Simulation summary

According to SOGGA, ordered Pb4SnSe3Te0.5S1.5 (Pm, No. 6) has an enthalpy of mixing ΔH_mix from the R3m end members Pb4SnSe3Te2 and Pb4SnSe3S2 of 7.593 meV per atom.